| crystal | case | functional | remark | Hf 4f7/2 chemical shift referenced to the substrate's own Hf 4f7/2 line [eV] |
|---|---|---|---|---|
| hydroxylated monoclinic HfO2(-111) surface (2.3 terminal OH/nm², 2.3 bridging OH/nm²) | Hf atom (in ClHHfO; bonded to O and Cl, and to 2 O of the surface) of the adsorbed product of the step (O)2HfCl2* + H2O → (O)2HfCl(OH)* + HCl (earlier: HfCl4 binds at O-H and loses Cl as HCl, then the grafted group loses Cl as HCl to another O-H), surface coverage 0.76 nm⁻² | PBEsol ΔSCF on r2SCAN+rVV10 geometries | its lab check passed, but had no case like this; the product may have lower forms; less sure for a transition metal in a compound | 0.44 |